DFT results

| crystal | space group | system | method | calculated band gap [eV] |
|---|---|---|---|---|
| Nb4Au | Fmmm | -1.2% uniaxial strain along [001] | PBEsol | 0.0 |
| monoclinic Fe2Co7Pt3 | Cm, no. 8 | constrained to the Fe2Co7Ni3 lattice | r2SCAN | 0.0 |